Calculated properties

## monoclinic HfO2 (P21/c), F on O's site next to In on Hf's site, charge -1, spin 1/2, on the O site with 3 Hf at a mean 2.08 Å, about C1 symmetry, nucleus: In with 6 O at 2.16 to 2.41 Å and 1 F at 2.28 Å, part of the defect and with the most spin
HSE06 results
remark: this charge is never the stable one; the isotropic part lacks core polarization
¹¹⁵In isotropic hyperfine constant: 12963 MHz
¹¹⁵In dipolar hyperfine coupling T (A∥ = A_iso + 2T): 12.5 MHz

## non-crystalline In–Ga–Zn oxide with [In]:[Ga]:[Zn] = 2:1:3, O atom (neighbours Zn at 1.94 Å (which has 4 O), Zn at 1.94 Å (5 O), Zn at 2.10 Å (4 O), In at 2.19 Å (6 O)), defect-free, quenched sample 6, 1 eV broadening, energy scale calibrated to ZnO's measured peak
r2SCAN with half a core hole results
remark: not checked against measurements; a learned potential made the glass
O K-edge XAS peak cross-section (1st of 4 peaks): 0.81 Mb
O K-edge XANES peak height (absolute cross section, 2nd of 4 peaks): 1.12 Mb
absolute height of the 3rd of 4 oxygen K-edge absorption peaks: 1.07 Mb
O K-edge NEXAFS peak height (absolute cross section, 4th of 4 peaks): 0.57 Mb

## beta-gallium oxide (C2/m), C_O–Hf_Ga pair, in its lowest form at each charge
HSE06 results
remark: the pair may not be bound; not checked against measurements
lowest principal value of the elastic dipole tensor for q = +1, EF = E_VBM (positive = expansive): 0.0 eV
P2 (principal elastic dipole components ordered P1 ≤ P2 ≤ P3, positive = expansive), q = +1, EF = E_VBM: 17.6 eV
most positive principal value of the elastic dipole tensor for charge state +1, Fermi level pinned at the VBM (positive for an expansive defect): 18.7 eV

## subsurface interstitial B under the Cu(110) surface, 1.8 B atoms/nm², most stable site up to 2.15 Å deep
rev-vdW-DF2 results
remark: this method missed its lab check on pure metals; a host atom moved far off its site
reaction energy ΔE for BH3(g) → absorbed B + 3/2 H2(g) (ΔE < 0 exothermic): 0.11 eV
energy relative to the adsorbed state B*: 0.02 eV